DFT results

Task: estimate the r2SCAN meta-GGA result for PbGe$_2$O$_6$ [P321, No. 150].
Answer: shear modulus 98 GPa and Young's modulus 253 GPa

Task: estimate the r2SCAN meta-GGA result for CaSnCl6 [R-3].
Answer: shear modulus 14 GPa and Young's modulus 34 GPa

Q: What does r2SCAN meta-GGA give for Mn$_3$NiSi [P2$_1$3, No. 198]?
A: The shear modulus is 78 GPa and the Young's modulus is 193 GPa.

Q: What does r2SCAN meta-GGA give for CoAuS2 [R-3m]?
A: The shear modulus is 49 GPa and the Young's modulus is 128 GPa.

Q: What does r²SCAN+rVV10 give for cesium monoantimonide [P2$_1$/c, No. 14]?
A: The shear modulus is 5 GPa and the Young's modulus is 12 GPa.

Task: estimate the r2SCAN meta-GGA result for Ba2Sb2Te5 [P21/c].
Answer: shear modulus 13 GPa and Young's modulus 31 GPa

Q: What does r2SCAN meta-GGA give for sodium antimonate [Pm-3m, No. 221]?
A: The shear modulus is 120 GPa and the Young's modulus is 296 GPa.

Task: estimate the r2SCAN meta-GGA result for NaSr$_3$Nb$_6$W$_3$Te$_3$O$_{36}$ [P-3m1, No. 164].
Answer: shear modulus 82.8 GPa and Young's modulus 186 GPa

Task: estimate the r²SCAN+rVV10 result for NaMoAsS [R3m, No. 160].
Answer: shear modulus 50 GPa and Young's modulus 124 GPa

Q: What does r²SCAN+U give for MgMnV(PO$_4$)$_2$F$_2$ [P-1, No. 2]?
A: The shear modulus is 60 GPa and the Young's modulus is 152 GPa.

Task: estimate the r²SCAN+rVV10 result for InSbTe [R-3m, No. 166].
Answer: shear modulus 14 GPa and Young's modulus 35 GPa

Task: estimate the r2SCAN meta-GGA result for YPtGe [Pmmn, No. 59].
Answer: shear modulus 60 GPa and Young's modulus 156 GPa